r²SCAN+D3(BJ) gives a 2D slab of Bi1 In2 Sb3 Te9 [Cm, No. 8] (2L) an ionization potential of 5.10 eV.

r²SCAN predicts that Al1 H6 Nd1 (11-20) [R-3m, No. 166] (film 6.3 angstroms in thickness) has an ionization potential of 5.65 eV.

GGA-PBEsol predicts that the (010) surface of Mg2CdO3 [Cc] (10.1 Å film) has an ionization potential of 5.56 eV.

HISS predicts that ordered Sr0.2Ca0.8O (010) [C2/m, No. 12] (film 5.1 angstroms in thickness) has an ionization potential of 4.38 eV.

GGA-PBEsol predicts that ordered InP0.8As0.2 (100) [I-4, No. 82] (film 9.3 angstroms in thickness) has an ionization potential of 4.58 eV.

r²SCAN predicts that Ni1 S6 Ti3 (11-20) [R-3, No. 148] (film 5.8 angstroms in thickness) has an ionization potential of 5.25 eV.

optPBE-vdW predicts that Ag3 As1 S4 (100) [I-42m, No. 121] (film 5.6 angstroms in thickness) has an ionization potential of 6.06 eV.

HSE gives B1 Mg3 N3 (110) [P4/mmm, No. 123] (film 4.4 angstroms in thickness) an ionization potential of 4.79 eV.

BLYP predicts that Rb1 S1 Tl1 (11-20) [P3m1, No. 156] (film 10.7 angstroms in thickness) has an ionization potential of 3.61 eV.

HSE predicts that Ag1 Au1 Cl6 Cs2 (100) [I4/mmm, No. 139] (film 10.8 angstroms in thickness) has an ionization potential of 7.02 eV.

HSE12 gives Br6 Ca2 Pb1 (10-11) [P-31m, No. 162] (film 9.0 angstroms in thickness) an ionization potential of 7.79 eV.

GGA-PBEsol gives K2 Pt1 (311) [Fm-3m, No. 225] (film 11.3 angstroms in thickness) an ionization potential of 2.91 eV.

HSE12s gives Cr1 Na2 O4 (100) [I-42m, No. 121] (film 5.5 angstroms in thickness) an ionization potential of 7.73 eV.

r²SCAN+rVV10 gives the (001) surface of RhTaO4 [P2/c] (7.7 Å film) an ionization potential of 6.00 eV.

r²SCAN gives As1 O5 Ta1 (100) [P4/n, No. 85] (film 13.3 angstroms in thickness) an ionization potential of 8.23 eV.

GGA-PBEsol gives Cd2 Mg1 S1 Se2 (001) [Immm, No. 71] (film 11.7 angstroms in thickness) an ionization potential of 5.38 eV.